Simulation summary

Crystal & Case & Theory & Remark & Result \\
\hline
solid Ru(C17H29)(CO)2H (C17H29 has SMILES CC(C)c1c[c-](C(C)C)c(C(C)C)c1C(C)C) & ordered model of a disordered molecular solid, C2/c symmetry, primitive-cell Z = 4 & r2SCAN+rVV10//rev-vdW-DF2 & the same calculation in rev-vdW-DF2 missed its lab check on differences between like compounds & energy of sublimation in the static-lattice approximation 124.1 kJ mol⁻¹; latent heat of sublimation at 298 K 119.6 kJ mol⁻¹ \\
sublimation Ni3(hfac)6(s) → Ni3(hfac)6(g) & ordered model of a disordered molecular solid, P21/c symmetry, primitive-cell Z = 4 & r2SCAN-D4//rev-vdW-DF2 & the same calculation in rev-vdW-DF2 missed its lab check on differences between like compounds & energy of sublimation in the static-lattice approximation 175.9 kJ mol⁻¹; Δ_subH at 298 K (approximated by static Δ_subE − 2RT) 170.9 kJ mol⁻¹; D4 vdW part of the vibrationless sublimation energy 127.1 kJ mol⁻¹ \\
the sublimation Zn2(C6H14O2PSe2)4(s) → Zn2(C6H14O2PSe2)4(g) (C6H14O2PSe2 has SMILES CC(C)OP(=[Se])([Se-])OC(C)C) & molecular crystal, space group C2/c, 2 formula units per primitive cell & r2SCAN+rVV10//rev-vdW-DF2 & the same calculation in rev-vdW-DF2 missed its lab check on differences between like compounds & energy of sublimation in the static-lattice approximation 232.2 kJ mol⁻¹; Δ_subH at 298 K (approximated by static Δ_subE − 2RT) 227.3 kJ mol⁻¹ \\
solid Mn(C5H5)(C3H2F2)(CO)2 (C3H2F2 has SMILES C=C=C(F)F) & molecular crystal, SG P-1, 2 f.u./primitive cell & PBE0-D4//rev-vdW-DF2 & the same calculation in rev-vdW-DF2 missed its lab check on differences between like compounds & energy of sublimation in the static-lattice approximation 80.0 kJ mol⁻¹; latent heat of sublimation at 298 K 74.9 kJ mol⁻¹; D4 vdW part of the vibrationless sublimation energy 80.6 kJ mol⁻¹ \\
solid Hf(C15H39N4Si3)(NHtBu) (C15H39N4Si3 has SMILES C[Si](C)(C)[N-]CCN(CC[N-][Si](C)(C)C)CC[N-][Si](C)(C)C) & molecular crystal, space group Cc, 2 formula units per primitive cell, hypothetical packing copied from the Zr analogue, an ordered model of a disordered crystal & r2SCAN-D4//rev-vdW-DF2 & the same calculation in rev-vdW-DF2 missed its lab check on differences between like compounds & energy of sublimation in the static-lattice approximation 118.3 kJ mol⁻¹; latent heat of sublimation at 298 K 115.7 kJ mol⁻¹; D4 vdW part of the vibrationless sublimation energy 92.3 kJ mol⁻¹ \\
solid Cr(C8H13O3)3 (C8H13O3 has SMILES CC([O-])=CC(=O)OC(C)(C)C) & molecular crystal, sp. gr. P21/c, Z(primitive) = 4, assumed isotypic with the Fe analogue & r2SCAN-D4//rev-vdW-DF2 & the same calculation in rev-vdW-DF2 missed its lab check on differences between like compounds & energy of sublimation in the static-lattice approximation 144.6 kJ mol⁻¹; Δ_subH at 298 K (approximated by static Δ_subE − 2RT) 139.7 kJ mol⁻¹; D4 vdW part of the vibrationless sublimation energy 105.9 kJ mol⁻¹ \\
solid Zr(C15H27N2)(C7H7) (C15H27N2 has SMILES CC(C)(C)c1nc(C(C)(C)C)c(C(C)(C)C)[n-]1, C7H7 has SMILES C1=CC=C[CH-]C=C1) & molecular crystal, SG P21/c, 4 f.u./primitive cell & rev-vdW-DF2 & this method missed its lab check on differences between like compounds; this functional's sublimation energies depend on the pseudopotentials & energy of sublimation in the static-lattice approximation 127.6 kJ mol⁻¹; Δ_subH at 298 K (approximated by static Δ_subE − 2RT) 122.7 kJ mol⁻¹; energy required to separate the crystal into isolated molecules frozen at their crystal geometry 131.0 kJ mol⁻¹; conformational energy change from the in-crystal to the relaxed gas-phase geometry -3.4 kJ mol⁻¹ \\
solid Fe(C7H9O)(C5H5) (C7H9O has SMILES CC(O)c1cc[cH-]c1) & molecular crystal, SG I41cd, 8 f.u./primitive cell & PBE0-D4//rev-vdW-DF2 & the same calculation in rev-vdW-DF2 missed its lab check on differences between like compounds & energy of sublimation in the static-lattice approximation 100.8 kJ mol⁻¹; Δ_subH at 298 K (approximated by static Δ_subE − 2RT) 95.8 kJ mol⁻¹; D4 vdW part of the vibrationless sublimation energy 88.7 kJ mol⁻¹ \\
sublimation 1/2 Fe2(iPr-amd)4(s) → FeC16H34N4(g) & molecular crystal, SG C2/c, 2 f.u./primitive cell & r2SCAN+rVV10//rev-vdW-DF2 & the same calculation in rev-vdW-DF2 missed its lab check on differences between like compounds & energy of sublimation in the static-lattice approximation 157.8 kJ mol⁻¹; Δ_subH at 298 K (approximated by static Δ_subE − 2RT) 152.8 kJ mol⁻¹ \\
solid Ca(C5Me5)2(thf)2 & molecular crystal, space group C2/c, 4 formula units per primitive cell, hypothetical packing copied from the Sr analogue & r2SCAN-D4//rev-vdW-DF2 & the same calculation in rev-vdW-DF2 missed its lab check on differences between like compounds & energy of sublimation in the static-lattice approximation 151.4 kJ mol⁻¹; Δ_subH at 298 K (approximated by static Δ_subE − 2RT) 146.5 kJ mol⁻¹; D4 vdW part of the vibrationless sublimation energy 94.9 kJ mol⁻¹ \\
sublimation Al2(CH2SiMe3)4(dmae)2(s) → Al2(CH2SiMe3)4(dmae)2(g) (CH2SiMe3 has SMILES C[Si](C)(C)[CH2-]) & molecular crystal, sp. gr. C2/c, Z(primitive) = 2, assumed isotypic with the In analogue & rev-vdW-DF2 & this method missed its lab check on differences between like compounds; this functional's sublimation energies depend on the pseudopotentials & energy of sublimation in the static-lattice approximation 180.3 kJ mol⁻¹; Δ_subH at 298 K (approximated by static Δ_subE − 2RT) 175.3 kJ mol⁻¹; energy required to separate the crystal into isolated molecules frozen at their crystal geometry 188.0 kJ mol⁻¹; conformational energy change from the in-crystal to the relaxed gas-phase geometry -7.7 kJ mol⁻¹ \\
sublimation Zn4(C4H10NO)4(Me)4(s) → Zn4(C4H10NO)4(Me)4(g) (C4H10NO has SMILES CCN([O-])CC) & molecular crystal, SG P21/c, 4 f.u./primitive cell & r2SCAN+rVV10//rev-vdW-DF2 & the same calculation in rev-vdW-DF2 missed its lab check on differences between like compounds & energy of sublimation in the static-lattice approximation 167.5 kJ mol⁻¹; Δ_subH at 298 K (approximated by static Δ_subE − 2RT) 162.5 kJ mol⁻¹ \\